Computed values

Crystal & Symmetry & Case & Method & c-axis phonon thermal conductivity κ_ph at T = 300 K (Boltzmann transport equation, r²SCAN meta-GGA) [W/mK] \\
\hline
BiTa3S6 & P63/mcm & temperature: 300 & r²SCAN & 2.99 \\